First-principles data

formula; symmetry; theory; net spin moment [Bohr magnetons per atom]
antiperovskite La3InO; Pm-3m; r²SCAN+rVV10; 0.00
Sr2SnVO6; P21/c; r²SCAN+U; 0.10